First-principles data

## protonolysis reaction PtH2F4(g) + H2(g) → PtH3F3(g) + HF(g)
ωB97X-D3(BJ) results
remark: a species has a lower, rearranged form
Pt-H distance (new bond in the first product): 1.55 Å
Pt-H Mayer bond order (new bond in the first product): 0.85
Hirshfeld charge on the Pt in the first product: 0.66 e